DFT results

Q: What does PBEsol give for the neutral As_Ga defect (site 1 of 5) in Ga₅AlAs₂Sb₄ (Pmm2) (supercell of 24 atoms) (remark: doubtful)?
A: The cell spin magnetic moment is 0.121 μ_B and the maximum local spin moment is 0.014 μ_B.